{"compound": "BiSb₃SeTe₅", "space_group": "Cm, No. 8", "system": "nanosheet, 2L", "method": "PBE+D3(BJ)", "cleaving energy [J/m^2]": 0.46}